DFT results

formula & space group & method & remark & enthalpy of mixing ΔH$_{mix}$ with respect to pure Fm$\bar{3}$m gold and Fm$\bar{3}$m rhodium [meV/atom] \\
\hline
Rh$_3$Au & No. 221 & LDA+SOC & doubtful: it includes the strain energy of another functional's geometry & 182.0 \\